According to r²SCAN, interstitial C at the coincidence interface of Si-terminated CoSi2(111) with bcc Ta(110) (one solute atom per 1.22 nm², matched at 5:8 surface cells, rotated by 24.7°, Ta strained by 0.5% and -1.5%) (remark: not checked against measurements; an idealized interface, with no sites tried inside the Ta; it's nearly two separate defects in one place) has a segregation energy from its most stable form, which pushes one Co off its site into an interstice, in bulk CoSi2 (negative if bound) (most stable site) of -3.02 eV.